Calculated properties

Ba3MgGe2O8 (P-3) was studied in r²SCAN, where its first-neighbor distance r(Ge–O) equals 1.72 Å, its first-neighbor distance r(Mg–O) equals 2.09 Å and its first-neighbor distance r(Ba–O) equals 2.52 Å.